rev-vdW-DF2//r²SCAN+rVV10 predicts that the reaction SiH2Cl2(g) → SiH2Cl* + Cl* (dissociative adsorption; the two halves go to the two atoms of one dimer) at whichever two nearby dimer atoms give the lowest path (bare Si and bare Si) on bare Si(001)-(2×1) surface, biaxial strain −3.0% (2.22 nm² cell) (remark: not checked against measurements) has a reactant adsorption energy (negative if bound) of -0.43 eV and a product energy referenced to the separated reactants of -2.13 eV.
RPBE//r²SCAN+rVV10 predicts that the reaction O-SiH3* + H → O-SiH2* + H2 (hydrogen abstraction by a radical; following O-H* + SiH3(NiPr2) → O-SiH3* + HNiPr2; the grafted Si is bonded to one O of the surface) on (101) face of α-cristobalite (SiO$_{2}$) bearing 4.9 single silanols (≡Si–OH) per square nanometre (1.63 nm² cell) (remark: not checked against measurements; no other adsorption site was searched) has an E$_{ads}$ before reaction (negative = bound) of 0.06 eV.
RPBE//r²SCAN+rVV10 gives the etch step (*Ge)(*Si)SiCl2 + Cl2(g) → (*Si)SiCl3 + *GeCl (Cl2 breaking the Si-Ge back bond; once the site has reacted with 1 Cl2) on Si$_{0.5}$Ge$_{0.5}$(100) 2×1 with a single Cl bonded to each dimer atom (1.22 nm² cell) (remark: not checked against measurements; includes the strain of a crowded layer; one random arrangement of the alloy) a reactant adsorption energy before reaction (negative means binding) of 0.13 eV and an energy of reaction, separated reactants to product of -0.46 eV.